ZrCl4 on Si(100)-(2×1) with each dimer atom capped by a single Br, undissociated, 0.85 molecules/nm²
functional: r2SCAN+rVV10
slab deformation energy: 0.01 eV
adsorbate deformation energy: 0.01 eV
interaction term of the adsorption energy, with adsorbate and surface in their deformed geometries: -0.39 eV
non-local van der Waals contribution to the adsorption energy: -0.27 eV
adsorption-induced change in zero-point energy: 0.01 eV
highest adsorbate harmonic frequency: 422 1/cm

InMe3 adsorbed on bare anatase TiO2(001), coverage 0.78 per nm², intact
functional: r2SCAN+rVV10
remark: partly dissociated, with a bond stretched by over 18%; the real surface's reconstruction is left out; the surface is metastable, as it has a lower form; at best metastable, as a reacted form is lower in r2SCAN+rVV10; a bond of the surface opens
slab deformation energy: 1.30 eV
adsorbate deformation energy: 1.96 eV
interaction term of the adsorption energy, with adsorbate and surface in their deformed geometries: -5.16 eV
non-local van der Waals contribution to the adsorption energy: -0.29 eV

Si2Cl6 precursor or reactant on an unpassivated monoclinic HfO2(001) surface, undissociated, 0.95 molecules/nm²
functional: r2SCAN+rVV10
remark: the surface is metastable, as it has a lower form; at best metastable, as a reacted form is lower in r2SCAN+rVV10
slab deformation energy: 2.79 eV
adsorbate deformation energy: 3.83 eV
interaction term of the adsorption energy, with adsorbate and surface in their deformed geometries: -9.64 eV
non-local van der Waals contribution to the adsorption energy: -0.91 eV

Ti(OiPr)4 adsorbed on bare wurtzite ZnO(10-10), undissociated, 0.54 molecules/nm²
functional: r2SCAN+rVV10
slab deformation energy: 0.90 eV
adsorbate deformation energy: 2.37 eV
interaction term of the adsorption energy, with adsorbate and surface in their deformed geometries: -6.97 eV
non-local van der Waals contribution to the adsorption energy: -1.08 eV

GaMe3 adsorbed on bare rutile GeO2(110), undissociated, 0.93 molecules/nm²
functional: r2SCAN+rVV10
remark: at best metastable, as a reacted form is lower in r2SCAN+rVV10
slab deformation energy: 0.23 eV
adsorbate deformation energy: 0.35 eV
interaction term of the adsorption energy, with adsorbate and surface in their deformed geometries: -1.57 eV
non-local van der Waals contribution to the adsorption energy: -0.41 eV

BCl3 adsorbed on AlN(10-10), with one F on each top Al and one H on each top N, coverage 1.08 per nm², intact
functional: r2SCAN+rVV10
remark: at best metastable, as a reacted form is lower in r2SCAN+rVV10
slab deformation energy: 0.01 eV
adsorbate deformation energy: 0.01 eV
interaction term of the adsorption energy, with adsorbate and surface in their deformed geometries: -0.50 eV
non-local van der Waals contribution to the adsorption energy: -0.28 eV
adsorption-induced change in zero-point energy: 0.01 eV
highest adsorbate harmonic frequency: 968 1/cm

HBr on MgO(111) after fluorination, bearing 13.1 bridging F per square nanometre, undissociated, 1.09 molecules/nm²
functional: r2SCAN+rVV10
slab deformation energy: 0.01 eV
adsorbate deformation energy: 0.00 eV
interaction term of the adsorption energy, with adsorbate and surface in their deformed geometries: -0.15 eV
non-local van der Waals contribution to the adsorption energy: -0.09 eV
adsorption-induced change in zero-point energy: 0.02 eV
highest adsorbate harmonic frequency: 2606 1/cm

OH-adsorbed fluorinated α-Al2O3(1-102) slab with 8.2 terminal and 8.2 bridging F per nm², undissociated, 0.82 molecules/nm²
functional: r2SCAN+rVV10
remark: the gap nearly closes, so it's sensitive to the cell and method; the surface is metastable, as it has a lower form; a bond of the surface opens
slab deformation energy: 5.31 eV
adsorbate deformation energy: 0.01 eV
interaction term of the adsorption energy, with adsorbate and surface in their deformed geometries: -7.00 eV
non-local van der Waals contribution to the adsorption energy: -0.05 eV
adsorption-induced change in zero-point energy: 0.18 eV
highest adsorbate harmonic frequency: 3814 1/cm